## AgLi₂Br₂Cl [P3̄m1, no. 164]
PBEsol, at 300 K with vibrations results
volume at 300 K with vibrations by PBEsol: 20.84 Å³ per atom

## CuSc₃C [Pm3̄m, no. 221]
r²SCAN+rVV10 results
net magnetic moment: 0.33 μB/atom